Task: estimate the DFT-r2SCAN result for orthorhombic perovskite lanthanum scandium oxide (uniaxially strained by +4.5% along [100]).
Answer: total energy per atom referenced to zero strain 15.55 meV/atom and uniaxial stress (+ tensile, − compressive) 8.313 GPa

Q: What does PET-OMAD-S (machine-learned potential) give for disodium acetylide (NaC) (I4_1/acd) (under biaxial strain of +2.25% in the (001) plane)?
A: The total energy per atom referenced to zero strain is 3.504 meV/atom and the mean in-plane normal stress in the tension-positive convention is 1.387 GPa.

Task: estimate the DFT (LDA) result for ordered Al0.25Ga0.75N (Cm) (strained +3% in shear between [001] and [010]).
Answer: total energy per atom referenced to zero strain 3.544 meV/atom and τ_shear 3.476 GPa

Q: What does Tersoff (force field) give for low cristobalite (silicon(IV) oxide) (under biaxial strain of +2% in the (100) plane)?
A: The total energy per atom referenced to zero strain is 2.701 meV/atom and the mean in-plane normal stress in the tension-positive convention is 1.520 GPa.

Task: estimate the DFT (LDA) result for calcite-type zinc(II) carbonate (uniaxially strained by +1.5% along [1-100]).
Answer: total energy per atom referenced to zero strain 1.256 meV/atom and uniaxial stress (+ tensile, − compressive) 2.988 GPa

Task: estimate the PET-OMat-S (machine-learned potential) result for O8V3Zr (C2/m) (uniaxially strained by -1% along [010]).
Answer: total energy per atom referenced to zero strain 0.925 meV/atom and uniaxial stress (+ tensile, − compressive) -2.681 GPa

Q: What does PET-MAD-S 1.6 (machine-learned potential) give for Ba3HfSn2O9 (P4/mmm) (+1% uniaxial strain along [110])?
A: The total energy per atom referenced to zero strain is 1.135 meV/atom and the uniaxial stress (+ tensile, − compressive) is 2.483 GPa.

Task: estimate the PET-OMat-S (machine-learned potential) result for ordered W0.5Mo0.5Co3 (P-6m2) (under biaxial strain of -1% in the (0001) plane).
Answer: total energy per atom referenced to zero strain 3.813 meV/atom and mean in-plane normal stress in the tension-positive convention -5.531 GPa

Task: estimate the DFT-PBEsol result for Ge2Si2C (R3m) (-3% biaxial strain in the (0001) plane, other dimensions held) (remark: doubtful).
Answer: total energy per atom referenced to zero strain 20.85 meV/atom

Task: estimate the DFT-r2SCAN result for Ga4Mn (Im-3m) (under biaxial strain of +2.4% in the (001) plane) (remark: doubtful).
Answer: total energy per atom referenced to zero strain 10.75 meV/atom

Task: estimate the MACE-MPA-0+D3(BJ) (machine-learned potential) result for ScIn2GaO6 (R3) (-0.8% uniaxial strain along [11-20]).
Answer: total energy per atom referenced to zero strain 0.460 meV/atom and uniaxial stress (+ tensile, − compressive) -1.548 GPa

Task: estimate the CHGNet 0.3.0+D3(BJ) (machine-learned potential) result for InN3Sc2 (P-3m1) (uniaxially strained by -1% along [0001]).
Answer: total energy per atom referenced to zero strain 0.573 meV/atom and uniaxial stress (+ tensile, − compressive) -1.598 GPa

Task: estimate the PET-OMat-S (machine-learned potential) result for GaN3Sc2 (Immm) (uniaxially strained by +3.6% along [100]).
Answer: total energy per atom referenced to zero strain 14.90 meV/atom and uniaxial stress (+ tensile, − compressive) 11.72 GPa

Task: estimate the DFT-r2SCAN result for Ba2PbTiO6 (Pmm2) (-1.2% uniaxial strain along [100]).
Answer: total energy per atom referenced to zero strain 1.563 meV/atom and uniaxial stress (+ tensile, − compressive) -2.692 GPa

Q: What does PET-OMat-S (machine-learned potential) give for RhRu (R-3m) (under biaxial strain of -1.5% in the (11-20) plane)?
A: The total energy per atom referenced to zero strain is 11.78 meV/atom and the mean in-plane normal stress in the tension-positive convention is -9.294 GPa.

Q: What does MEAM (force field) give for Co4Cu (Cm) (uniaxially strained by -1% along [100])?
A: The total energy per atom referenced to zero strain is 0.806 meV/atom and the uniaxial stress (+ tensile, − compressive) is -2.291 GPa.